First-principles data

Compound	Case	Method	Remark	Transition-state energy relative to that on the clean surface, both referenced to the gas phase [eV]
surface reaction *HF → *F + *H on the Ru(0001) surface already carrying 9.8 fluorine atoms per nm²	lateral cell area: 1.02 nm²	optB88-vdW//rev-vdW-DF2	the same calculation in rev-vdW-DF2 missed its lab check on clean surfaces' barriers; the barrier may be too high, as the path starts above the reactants' lowest state; the layer rearranges into a higher form than its reference, and a lower one may exist; it binds differently on the clean surface	0.71
the reaction Mo((CH3)3CN)2(N(CH3)2)2* + O* → Mo((CH3)3CN)2(CH3NCH2)(N(CH3)2)* + OH* on Mo(110) precovered with 4.6 O per nm²	1.75 nm² cell	r2SCAN+rVV10//rev-vdW-DF2	the same calculation in rev-vdW-DF2 missed its lab check on clean surfaces' barriers; the clean surface's cell may differ in width	0.86
surface step Rh(CH2CHCH2)3* + O* → Rh(CH2CHCH2)2(CH2CHCH)* + OH* on an Rh(111) slab carrying 10.2 preadsorbed O atoms per nm²	lateral cell area: 1.57 nm²	optB88-vdW//rev-vdW-DF2	the same calculation in rev-vdW-DF2 missed its lab check on clean surfaces' barriers; the clean surface's cell may differ in width; it binds differently on the clean surface	1.66
reaction Al(CH3CH(CH2)CH3)3* → Al(CH3CH(CH2)CH3)2* + CH3CH(CH2)CH3* on Al/Ni-terminated NiAl(110) precovered with 3.0 (Cp) per nm²	lateral cell area: 1.64 nm²	optB88-vdW//rev-vdW-DF2	the same calculation in rev-vdW-DF2 missed its lab check on clean surfaces' barriers; the barrier may be too high, as the path starts above the reactants' lowest state; the saddle has no imaginary mode on a rigid slab; it binds differently on the clean surface	1.52
reaction H2* + Cl* → HCl* + H* on Al-terminated θ-CuAl2(001) precovered with 9.6 Cl per nm²	lateral cell area: 1.46 nm²	optB88-vdW//rev-vdW-DF2	the same calculation in rev-vdW-DF2 missed its lab check on clean surfaces' barriers; the layer has a lower arrangement that the search missed; the barrier may be too high, as the path starts above the reactants' lowest state; the surface itself rearranges; may include a further rebuilding of the surface	0.37
the reaction H2O* + F* → HF* + OH* on Ir(111) precovered with 13.6 F per nm²	1.03 nm² cell	rev-vdW-DF2	this method missed its lab check on clean surfaces' barriers; the clean surface's value is doubtful; the barrier may be too low, as DFT didn't follow the whole path	-1.06
MoOCl4* → MoOCl3* + Cl* on Mo-precovered, Si-terminated tetragonal MoSi2(112) (19.4 Mo/nm²)	lateral cell area: 1.24 nm²	RPBE//rev-vdW-DF2	the saddle has no imaginary mode on a rigid slab; an earlier saddle may be higher; the clean surface's value is doubtful; the top lies below the separated reactants or products	-4.45
reaction RuCp2* → Ru(cyclo[CCHCHCHCH])(Cp)* + H* on Al-terminated RuAl(100) precovered with 22.3 Ru per nm²	lateral cell area: 1.61 nm²	RPBE//rev-vdW-DF2	the barrier may be far too high, as the path may not begin at the reactant's lowest pose; the program warned about an electronic state; the search may have missed a lower arrangement of the layer; it binds differently on the clean surface	-3.22
SiH4(ads) → SiH3(ads) + H(ads) on TiSi2(111) (C54 phase, Si termination, Si precoverage 8.8 nm⁻²)	lateral cell area: 1.36 nm²	RPBE//rev-vdW-DF2	the clean surface's value is doubtful; it binds differently on the clean surface	0.93